| crystal | system | theory | remark | infrared intensity lost (per cell, as that of one line of the same height) [km/mol] |
|---|---|---|---|---|
| α-cristobalite SiO2(101) with 4.9 single silanols per nm² | loss peak (mostly the symmetric C-H stretch of CH3 bonded to Si) in the infrared difference spectrum (after less before, reacting groups only, field normal to the surface, 20 cm-1 line width) of the step O-SiMe3* + HfCl4 → O-HfCl3* + SiMe3Cl (earlier: SiMe3(NMe2) binds at O-H and loses NMe2 as HNMe2), 1.6 nm² cell | r2SCAN+rVV10 | not checked against measurements; the product may have lower forms | 2.1 |
| 2×1-reconstructed (100) face of silicon with each row consisting of identically oriented OH–Si–Si–H dimers | loss peak (mostly the O-H stretch of OH bonded to Si) in the infrared difference spectrum (after less before, reacting groups only, field normal to the surface, 20 cm-1 line width) of the step O-H* + O-MoO2Cl* → (O)2MoO2* + HCl (earlier: MoO2Cl2 binds at O-H and loses Cl as HCl), cell area 1.2 nm² | r2SCAN+rVV10 | not checked against measurements; the product may have lower forms | 6.5 |
| aminated monoclinic HfO2(001) with 3.8 bridging NH2 and 3.8 bridging OH per nm² | loss peak (mostly the scissor of NH2 bonded to two Hf) in the infrared difference spectrum (after less before, reacting groups only, field normal to the surface, 20 cm-1 line width) of the step N-H* + MoO2Cl2 → N-MoO2Cl* + HCl, cell area 1.1 nm² | r2SCAN+rVV10 | not checked against measurements; the product may have lower forms | 33 |
| β-Si3N4(10-10) with 4.5 NH2 and 4.5 NH per nm² | loss peak (mostly the scissor of NH2 bonded to Si) in the infrared difference spectrum (after less before, reacting groups only, field normal to the surface, 20 cm-1 line width) of the step N-H* + Hf(NMe2)4 → N-Hf(NMe2)3* + HNMe2, 1.3 nm² cell | r2SCAN+rVV10 | not checked against measurements; the product may have lower forms | 77 |